{"compound": "gas-phase reaction In(NEt2)3 + H2O → In(NEt2)2(OH) + HNEt2", "method": "CCSD(T)//PBE0-D3(BJ)", "remark": "not checked against measurements", "reaction enthalpy at 298 K [kJ/mol]": -20.8}
{"compound": "reaction 3 AlH3(N(CH3)3)(g) + Ni(CO)4(g) → NiAl3(s) + 3 N(CH3)3(g) + 4 CO(g) + 9/2 H2(g)", "method": "RPBE//rev-vdW-DF2", "remark": "this method missed its lab check, putting depositions too far uphill", "electronic reaction energy ΔEr [eV]": 0.45, "thermodynamic driving force as ΔG of reaction at 200 °C, each gas at 1 bar [eV]": -4.37, "thermodynamic driving force as ΔG of reaction at 300 °C, each gas at 1 bar [eV]": -5.30, "thermodynamic driving force as ΔG of reaction at 400 °C, each gas at 1 bar [eV]": -6.22}